DFT results

Compound & Case & Functional & Remark & Gallium-71 quadrupolar coupling C_Q [MHz] \\
\hline
amorphous InGaZnO4 & Ga atom (bonded to 4 O; 2.63 Å from the defect) at an O vacancy (charge +2; the missing O was bonded to 2 Ga and 1 Zn; nearest metals Ga at 2.1 Å, Zn at 2.2 Å, Ga at 2.6 Å, Zn at 3.0 Å and In at 3.2 Å) & LAK on r²SCAN geometries & such values missed their lab check; a learned potential made the glass & 18.2 \\